First-principles data

We ran BEEF-vdW on Na2CuBr4 (space group Cmmm) and found that its volume per atom is 29.0 A^3/atom.
When TiTa2NiAl8 (space group Pmm2) is calculated with PBEsol, the volume per atom is 15.1 A^3/atom.
We ran HSE06 on stannite-type Cu2CdGeTe4 (-1.2% equibiaxial strain in (001)) and found that its volume per atom is 28.6 A^3/atom.
We ran SevenNet-l3i5 (machine-learned potential) on Sr2FeO3H (space group Immm) and found that its volume per atom is 13.5 A^3/atom.
When Na4Li4HfTiO8 (space group P-1) is calculated with PBEsol, the volume per atom is 11.4 A^3/atom.
When RuIrCo (space group P3m1) (12 GPa) is calculated with LAK (remark: doubtful), the volume per atom is 13.1 A^3/atom.
We ran PBEsol on CuSn2Sb3 (space group Cc) (4 GPa) and found that its volume per atom is 29.1 A^3/atom.
When Sm2Ir3PdSi4 (space group P-4m2) is calculated with HSE06, the volume per atom is 16.9 A^3/atom.
We ran HSE06 on Sr2GeO2Te2 (space group C2/m) (at 6 GPa) and found that its volume per atom is 21.0 A^3/atom.
When MnCo4Te6 (space group R-3) (-1% equibiaxial strain in (0001)) is calculated with r2SCAN (remark: not the ground state; doubtful), the volume per atom is 20.5 A^3/atom.
When In4Al2N3Sb3 (space group P3m1) (1 GPa) is calculated with rev-vdW-DF2, the volume per atom is 20.5 A^3/atom.
We ran MACE-MPA-0+D3(BJ) (machine-learned potential) on CH3SiNO (space group Pnma) (6 GPa) and found that its volume per atom is 10.3 A^3/atom.
We ran r2SCAN on CoAl3 (space group P63/mmc) (+2.25% [0001] uniaxial strain) and found that its volume per atom is 14.0 A^3/atom.
We ran PBEsol on TiNbN2 (space group P4/mmm) (-0.8% equibiaxial strain in (001)) and found that its volume per atom is 9.8 A^3/atom.
We ran r2SCAN on V7Pt (space group I4/mmm) and found that its volume per atom is 13.4 A^3/atom.
When Ag2CdSnTe4 (space group I-42m) (+1% uniaxial strain along [001]) is calculated with r2SCAN, the volume per atom is 34.0 A^3/atom.